Calculated properties

With HISS, we obtain for a (V_N + 2H) defect near the interface of Si3N4 with the Si(001) substrate (distance from interface 1 into the amorphous Si3N4: 2.1 Å) (remark: one site in one model; a metastable level in HSE06; the same calculation in HSE06 missed its lab check) a transition level above valence band of Si (+1/0) of 0.70 eV.

Calculations on interstitial hydrogen near the interfaces of a ZrO2/SiO2 bilayer dielectric on Si(001) (1.3 Å into the amorphous SiO2 from interface 1, the upper (001) face of Si against SiO2, bonded to 1 O at charge +1, bonded to 1 Si at charge -1) with HSE06 (remark: one site in one model; its rebonding leaves an atom further out short of a bond; this method missed its lab check) yield a transition level above valence band of Si (+1/0) of 0.52 eV, a transition level below conduction band of Si (+1/0) of 0.61 eV, a transition level above valence band of amorphous SiO2 (+1/0) of 4.38 eV, a transition level below conduction band of amorphous SiO2 (+1/0) of 3.09 eV, a transition level above valence band of amorphous ZrO2 (+1/0) of 3.61 eV and a transition level below conduction band of amorphous ZrO2 (+1/0) of 1.45 eV.

Calculations on a Si vacancy with added 2 H near the interface of Si2N2O on Si(001) (z = 3.5 Å into Si, with z = 0 at interface 1) with TASK (remark: one site in one model; one charge is only metastable; an unsure charge correction; a broken-symmetry spin state; the same calculation in HSE06 missed its lab check) yield a transition level above valence band of Si (+2/+1) of -0.09 eV.

Calculations on interstitial oxygen near the interfaces of a HfO2/SiO2 bilayer dielectric on Si(001) (1.9 Å into the amorphous HfO2 from interface 2, the first interface of SiO2 with HfO2, bonded to 2 Hf + 1 O at charge 0, bonded to 3 Hf at charge -2) with HSE06 (remark: one site in one model; one charge is only metastable; this method missed its lab check) yield a transition level above valence band of Si (0/-2) of -1.38 eV, a transition level below conduction band of Si (0/-2) of 2.50 eV, a transition level above valence band of amorphous SiO2 (0/-2) of 2.13 eV, a transition level below conduction band of amorphous SiO2 (0/-2) of 5.34 eV, a transition level above valence band of amorphous HfO2 (0/-2) of 1.82 eV and a transition level below conduction band of amorphous HfO2 (0/-2) of 3.74 eV.